iron antimonide (Fe5Sb4) in I4/m, neutral Fe self-interstitial (Fe_{i}), 27-atom host supercell, Fe-rich regime by r2SCAN -> E_f 0.46 eV